Calculated properties

crystal & space group & case & method & result \\
\hline
Co4Ga3Ge & P4/mmm, no. 123 & Ni(Co) (8-fold site), substitution level 1/16 & DFT (PBEsol) & density of states within about 0.4 eV of the Fermi level 0.583 states/eV per atom; net spin moment of the cell 6.611 μB; largest spin moment on one atom 0.600 μB \\
Mn2Fe4MgZnN2 & I4/mmm & - & r2SCAN+rVV10 & density of states within about 0.4 eV of the Fermi level 0.492 states/eV per atom; spin polarisation near the Fermi level -65.43 %; largest spin moment on one atom 3.227 μB; energy of mixing from MnFe2ZnN and MnFe2MgN in the P4/mmm structure 5.254 meV/atom \\
BaPt4Al6 & P-6m2, no. 187 & Al(i)^×, 33 atoms per supercell & hybrid DFT (HSE06) & density of states within about 0.4 eV of the Fermi level 0.272 states/eV per atom \\
ordered TiMo4Ge1.5Si1.5 & P1, no. 1 & V(Ge)^× (next to 2 Ge and 8 Mo), 32 atoms per supercell & r2SCAN+SOC & density of states within about 0.4 eV of the Fermi level 0.534 states/eV per atom \\